DFT results

Calculations on interstitial Ni in amorphous Ta3N5 (defect charge 0, energetically preferred site of each cell, arithmetic mean over cells) with r2SCAN (remark: this method missed its lab check; a learned potential made the glass; charge or spin leaves the guest in some cells; an electronic state is unsure) yield a nearest-neighbor distance of Ni of 1.94 Å. With r2SCAN, we obtain for Ni substituting for Ga at the Ga-core Lomer edge dislocation in GaAs [F-43m] (Burgers vector 1/2⟨110⟩, line along ⟨110⟩, glide plane (001), core structure: 5/7 ring, one defect per 16.0 Å of line) (remark: the crystal between the cell's cores is strongly sheared) a Ni nearest-neighbour distance at the dislocation core (q = -1) of 2.32 Å, a net atomic charge of Ni at the dislocation core from Löwdin population analysis, charge state -1 of 0.78 e, a Hirshfeld μ(Ni), core site, charge state -1 of 1.21 μ_B, a core-centre distance of the minimum-energy site, charge -1 of 9.0 Å and an excess Voronoi volume of its most stable site in the clean dislocation core, for charge state -1 of 1.5 %.